## the gas-phase dissociation CoCp(CO) → Co(CO) + Cp
CCSD(T)//ωB97X-D3(BJ) results
remark: not checked against measurements; some of this molecule's thresholds have a large triples correction
dissociation energy at 0 K: 4.19 eV

## the gas-phase dissociation MoH4 → MoH3 + H
PBE0-D3(BJ)//ωB97X-D3(BJ) results
remark: not checked against measurements
dissociation energy at 0 K: 2.35 eV

## removal of one iodine atom from an isolated CHF$_2$I molecule to leave CHF$_2$
PBE0-D3(BJ)//ωB97X-D3(BJ) results
remark: not checked against measurements
dissociation energy at 0 K: 2.20 eV

## removal of one hydrogen atom from an isolated IrHF$_2$ molecule to leave IrF$_2$
ωB97M-V//ωB97X-D3(BJ) results
remark: not checked against measurements
dissociation energy at 0 K: 2.62 eV

## gas-phase dissociation GaEt2Cl → GaEtCl + C2H5
CCSD(T)//ωB97X-D3(BJ) results
remark: not checked against measurements
dissociation energy at 0 K: 3.02 eV

## gas-phase dissociation RhMeF → RhMe + F
B2GP-PLYP-D3(BJ)//ωB97X-D3(BJ) results
remark: not checked against measurements; a ground state's spin is unsure
dissociation energy at 0 K: 3.78 eV

## gas-phase dissociation AsH2(OSiMe3) → AsH2 + OSiMe3
CCSD(T)//ωB97X-D3(BJ) results
remark: not checked against measurements
dissociation energy at 0 K: 3.50 eV

## the gas-phase dissociation Sn(OH)(OiPr) → Sn(OiPr) + OH
ωB97M-V//ωB97X-D3(BJ) results
remark: not checked against measurements
dissociation energy at 0 K: 4.08 eV

## gas-phase dissociation Si(OH)3(OEt) → Si(OH)3 + OEt
r2SCAN-D4//ωB97X-D3(BJ) results
remark: not checked against measurements; a structure keeps a stray imaginary mode
dissociation energy at 0 K: 4.92 eV

## gas-phase dissociation MoCl3(NCMe) → MoCl2(NCMe) + Cl, NCMe: acetonitrile
PBE0-D3(BJ)//ωB97X-D3(BJ) results
remark: not checked against measurements
dissociation energy at 0 K: 2.97 eV

## the gas-phase dissociation BMe(NH2)2 → BMe(NH2) + NH2
r2SCAN-D4//ωB97X-D3(BJ) results
remark: not checked against measurements
dissociation energy at 0 K: 5.12 eV

## removal of one chlorine atom from an isolated SiCl$_3$(OSiH$_3$) molecule to leave SiCl$_2$(OSiH$_3$)
B2GP-PLYP-D3(BJ)//ωB97X-D3(BJ) results
remark: not checked against measurements
dissociation energy at 0 K: 4.74 eV

## removal of one chlorine atom from an isolated InCl$_3$(AsH$_3$) molecule to leave InCl$_2$(AsH$_3$)
PBE0-D3(BJ)//ωB97X-D3(BJ) results
remark: not checked against measurements
dissociation energy at 0 K: 3.82 eV

## cleavage of the WOCl$_4$–AsH$_3$ bond in gas-phase WOCl$_4$(AsH$_3$)
B2GP-PLYP-D3(BJ)//ωB97X-D3(BJ) results
remark: not checked against measurements
dissociation energy at 0 K: 0.52 eV

## the gas-phase dissociation Zr(OEt) → Zr + OEt
r2SCAN-D4//ωB97X-D3(BJ) results
remark: not checked against measurements; an atom's spin-orbit lowering may be too small; a structure keeps a stray imaginary mode
dissociation energy at 0 K: 4.68 eV

## cleavage of the SnCl$_3$–O$_2$CH bond in gas-phase SnCl$_3$(O$_2$CH)
B2GP-PLYP-D3(BJ)//ωB97X-D3(BJ) results
remark: not checked against measurements
dissociation energy at 0 K: 3.73 eV

## gas-phase dissociation IrMeCl2 → IrMeCl + Cl
ωB97M-V//ωB97X-D3(BJ) results
remark: not checked against measurements; a ground state's spin is unsure
dissociation energy at 0 K: 3.56 eV

## gas-phase dissociation Si(nBu)Cl2 → Si(nBu)Cl + Cl
PBE0-D3(BJ)//ωB97X-D3(BJ) results
remark: not checked against measurements
dissociation energy at 0 K: 3.52 eV

## gas-phase dissociation MgH(NEtMe) → MgH + NEtMe
PBE0-D3(BJ)//ωB97X-D3(BJ) results
remark: not checked against measurements
dissociation energy at 0 K: 2.77 eV

## cleavage of the MgI–NH$_2$ bond in gas-phase MgI(NH$_2$)
CCSD(T)//ωB97X-D3(BJ) results
remark: not checked against measurements
dissociation energy at 0 K: 3.57 eV

## removal of one chlorine atom from an isolated YCl$_2$(SH) molecule to leave YCl(SH)
ωB97M-V//ωB97X-D3(BJ) results
remark: not checked against measurements
dissociation energy at 0 K: 5.42 eV

## the gas-phase dissociation WMe3 → WMe2 + CH3
PBE0-D3(BJ)//ωB97X-D3(BJ) results
remark: not checked against measurements
dissociation energy at 0 K: 2.95 eV

## gas-phase dissociation TaCl(OMe) → Ta(OMe) + Cl
CCSD(T)//ωB97X-D3(BJ) results
remark: not checked against measurements; a ground state's spin is unsure; spin-contaminated
dissociation energy at 0 K: 5.30 eV

## the gas-phase dissociation CuF → Cu + F
PBE0-D3(BJ)//ωB97X-D3(BJ) results
remark: not checked against measurements
dissociation energy at 0 K: 3.93 eV

## the gas-phase dissociation InMe(OH2) → In(OH2) + CH3
PBE0-D3(BJ)//ωB97X-D3(BJ) results
remark: not checked against measurements
dissociation energy at 0 K: 2.23 eV

## cleavage of the TaO(OH)–OH bond in gas-phase TaO(OH)$_2$
B2GP-PLYP-D3(BJ)//ωB97X-D3(BJ) results
remark: not checked against measurements
dissociation energy at 0 K: 5.61 eV

## (AlH$_3$)2(g) → 2 AlH$_3$(g)
ωB97M-V//ωB97X-D3(BJ) results
remark: not checked against measurements
dissociation energy at 0 K: 1.39 eV

## gas-phase dissociation AlMe2(SMe) → AlMe2 + SMe
ωB97M-V//ωB97X-D3(BJ) results
remark: not checked against measurements
dissociation energy at 0 K: 4.00 eV

## gas-phase dissociation Co(MeCp)(CO)2 → Co(CO)2 + MeCp
ωB97M-V//ωB97X-D3(BJ) results
remark: not checked against measurements
dissociation energy at 0 K: 3.31 eV

## gas-phase dissociation GaHMe2 → GaHMe + CH3
ωB97M-V//ωB97X-D3(BJ) results
remark: not checked against measurements
dissociation energy at 0 K: 3.23 eV

## (ZnF$_2$)2(g) → 2 ZnF$_2$(g)
r2SCAN-D4//ωB97X-D3(BJ) results
remark: not checked against measurements
dissociation energy at 0 K: 1.31 eV

## the gas-phase dissociation Br2 → Br + Br, parent molecule: bromine
PBE0-D3(BJ)//ωB97X-D3(BJ) results
remark: not checked against measurements
dissociation energy at 0 K: 1.97 eV